Crystal & System & Theory & Remark & Quadrupole coupling constant C_Q of ¹¹⁵In [MHz] & Asymmetry ηQ of the quadrupole coupling tensor \\
\hline
amorphous In-Ga-Zn oxide (In:Ga:Zn = 2:1:1) & In atom (bonded to 6 O; 2.66 Å from the defect) at interstitial H (charge +1; as a hydroxyl; nearest metals Zn at 2.4 Å, Ga at 2.5 Å, In at 2.6 Å, In at 2.7 Å and In at 2.7 Å) & r2SCAN meta-GGA & such values missed their lab check, which had only other elements; a learned potential made the glass & 204 & 0.45 \\